When the reaction MoO2(acac)2 → MoO(acac)2* + O* (MoO2(acac)2 = bis(acetylacetonato)dioxomolybdenum) on Pt (111), bare (1.67 nm² of surface per supercell) is calculated with optB88-vdW//r2SCAN+rVV10 (remark: not checked against measurements; its electronic state is in doubt), the reaction energy (from the separated reactants to the adsorbed products) is -1.25 eV.
When the reaction MoO2(acac)2 → MoO(acac)2* + O* (MoO2(acac)2 = bis(acetylacetonato)dioxomolybdenum) on Ru (0001), bare (1.57 nm² of surface per supercell) is calculated with optB88-vdW//r2SCAN+rVV10 (remark: not checked against measurements; other bonds change too), the reaction energy (from the separated reactants to the adsorbed products) is -3.19 eV.
We ran ωB97M-V//r2SCAN+rVV10 on the reaction RuEt(CO)2* + H2 → RuH(CO)2* + C2H6 on amorphous Al2O3 with 7.2 OH per nm², carrying the product of O-H* + RuCpEt(CO)2 → O-RuEt(CO)2* + CpH (1.11 nm² of surface per supercell) (remark: not checked against measurements; one patch of a glass that a learned potential made; the precursor's own reaction is doubtful; the slab has a lower form) and found that its reaction energy (from the separated reactants to the adsorbed products) is -0.76 eV, its reaction energy (from the separated reactants to the separated products) is -0.69 eV and its desorption energy of the gaseous product is 0.07 eV.
We ran r2SCAN+rVV10 on the reaction O-[C3H9Si]* + Cu(dmap)2 → O-Cu(dmap)* + [C3H9Si]dmap (Cu(dmap)2 = bis(1-dimethylamino-2-propoxo)copper) at a full inhibitor layer of (dimethylamino)trimethylsilane (bound by SiMe3(NMe2) + H* → SiC3H9* + C2H7N; 2.8 per nm²) on amorphous SiO₂ surface with an OH density of 4.1 nm⁻² (1.45 nm² of surface per supercell) (remark: not checked against measurements; one patch of a glass that a learned potential made; the slab has a lower form) and found that its reaction energy (from the separated reactants to the adsorbed products) is 0.16 eV and its reaction energy (from the separated reactants to the separated products) is 0.14 eV.